Simulation summary

Calculations on the (100) surface plane of Ga2In3Sn2 (C2/m) (5.1-Å-thick slab) with DFT-PBEsol yield a mean density of states in a window of roughly ±0.2 eV centred on EF of 0.524 states/eV per atom.
Calculations on the (100) surface of BaPd2Ag4 (I4/mmm) (10.5 Å film) with DFT-r2SCAN yield a mean density of states in a window of roughly ±0.2 eV centred on EF of 0.325 states/eV per atom.